orthorhombic Ti<sub>3</sub>Nb<sub>2</sub>In<sub>3</sub> in Immm | r2SCAN meta-GGA | density of states at the Fermi level 0.58 per eV per atom
C12H8N2O6U in Cc | r²SCAN+rVV10 | K<sub>0</sub> 16 GPa
La6Si2Te3S in C2/m | r²SCAN+rVV10 | Si-site V<sub>zz</sub> 0.29 ×10²¹ V/m² | η<sub>Q</sub>(Si) 0.71 | S-site V<sub>zz</sub> -0.86 ×10²¹ V/m² | η<sub>Q</sub>(S) 0.26 | magnitude of the S quadrupole coupling constant 1.44 MHz | highest S NQR frequency 0.730 MHz
monoclinic MnV<sub>5</sub>O<sub>12</sub> in C2 | HSE06 hybrid DFT | theoretical E<sub>g</sub> (direct) 1.04 eV